First-principles data

| Crystal | System | Method | Remark | Leading-edge position of the O K-edge XAS at σ$_{abs}$ = 0.25 Mb [eV] | Centroid energy of the O K-edge absorption spectrum between 528 and 548 eV [eV] | Position of the 1st of 4 absorption peaks at the O K edge [eV] | Energy of the 2nd of 4 peaks in the O K-edge XANES [eV] | Position of the 3rd of 4 oxygen K-edge X-ray absorption peaks [eV] | Position of the 4th of 4 absorption peaks at the O K edge [eV] |
|---|---|---|---|---|---|---|---|---|---|
| am-In$_{2}$O$_{3}$ | O atom (neighbours In at 2.09 Å (which has 6 O), In at 2.09 Å (5 O), In at 2.23 Å (5 O); 3.59 Å from the defect) at an O vacancy (charge +2; the missing O was bonded to 3 In; nearest metals In at 2.5 Å, In at 2.9 Å, In at 3.2 Å, In at 3.6 Å and In at 3.8 Å), broadening of 1 eV, energy axis shifted so the ZnO peak matches experiment | LAK with a full core hole on r2SCAN geometries | such values missed their lab check; a learned potential made the glass; includes a lasting rearrangement of the glass | 530.97 | 538.11 | 532.7 | 536.4 | 538.1 | 545.2 |